Formula  Symmetry  System  Functional  Remark  Result
Zn2SnGeP4  I-4, tetragonal  -  r2SCAN  -  volume 21 Å³ per atom
ScHfC2  R-3m  -  PBEsol  -  density 8.35 g/cm³; energy above competing phases 129 meV/atom; states at Fermi level 0.45 per eV per atom
BaY2ZnTe5  I4/mcm, tetragonal  -  r2SCAN  -  formation energy -1.4 eV per atom
Cs2BiVO4(O2)  P212121, orthorhombic  -  r2SCAN  -  density 4.83 g/cm³; energy above competing phases 99 meV/atom; cohesive energy 4.36 eV/atom
Ag5Mn4Ga5CrTe15  Cm  temperature: 300  r2SCAN  without scattering by spins  lattice thermal conductivity in its best direction at 300 K by the Boltzmann equation in r2SCAN 1.14 W/(m K); mean lattice thermal conductivity with one isotope of each element at 300 K by the Boltzmann equation in r2SCAN 1.03 W/(m K); lattice thermal conductivity along a at 300 K by the Boltzmann equation in r2SCAN 0.94 W/(m K); lattice thermal conductivity along b at 300 K by the Boltzmann equation in r2SCAN 1.05 W/(m K); lattice thermal conductivity along c at 300 K by the Boltzmann equation in r2SCAN 1.11 W/(m K)
RbTe2O6  R-3m, rhombohedral  gap: HSE06, wavelength: 589, thickness: 500  r2SCAN  -  calculated Kane energy of the transition across the least direct gap 2.96 eV
diiridium phosphide (Ir2P)  Fm-3m, cubic  (111) surface  PBEsol  -  surface energy 2.2 J/m²
thallium(I) metaborate (TlBO2)  P41, tetragonal  -  r2SCAN  -  bulk modulus 22 GPa